Simulation summary

According to r2SCAN molecular dynamics, the recoil ejection of HfF(OH) from the surface of amorphous HfO2 with 6.7 OH per nm², then modified (added HF: 1.7 per nm²) (10.69 eV recoil of HfF(OH) as a whole along the outward surface normal, 4 Hf-O bonds to the surface, Hf 2.06 Å below the highest atom, 1.19 nm² cell, 0 K, single trajectory, departing fragment = kicked atoms plus any ligands still attached, minus any atoms that broke away) (remark: may be off, as the trajectory didn't conserve energy well; a learned potential made the glass) has a kinetic energy of the departing fragment along the normal (at 264.75 fs) of 0.74 eV and a kinetic energy of the departing fragment along the normal (at 343.86 fs) of 0.38 eV.